Computed values

VASP (PBEsol, Makov-Payne) gives Si–V_O pair (threefold O site) in polar-phase HfO₂ for Δμ(O) = −1.5 eV a relaxation energy of the first added electron of 1.33 eV, an optical trap depth E_opt for the first electron of 2.65 eV, a correlation energy (U) of -0.492 eV and a binding energy (BE) of 1.06 eV.